When KSrB12 (Fm-3m) is calculated with r²SCAN, the Sr 4d partial density of states at the Fermi level per eV per Sr atom is 0.032 and the B 2p partial density of states at the Fermi level per eV per B atom is 0.12. We ran r²SCAN on Mg2Zn2In (P4/mbm) and found that its Zn 3d partial density of states at the Fermi level per eV per Zn atom is 0.007, its In 5s partial density of states at the Fermi level per eV per In atom is 0.048 and its In 5p partial density of states at the Fermi level per eV per In atom is 0.51. We ran r²SCAN on BaSrInGa (Amm2) and found that its Ba 5d partial density of states at the Fermi level per eV per Ba atom is 0.55, its Sr 4d partial density of states at the Fermi level per eV per Sr atom is 0.47, its In 5s partial density of states at the Fermi level per eV per In atom is 0.018, its In 5p partial density of states at the Fermi level per eV per In atom is 0.76, its Ga 4s partial density of states at the Fermi level per eV per Ga atom is 0.022 and its Ga 4p partial density of states at the Fermi level per eV per Ga atom is 0.82. We ran r²SCAN on phosphorus (P) (Imma) and found that its P 3p partial density of states at the Fermi level per eV per P atom is 0.055.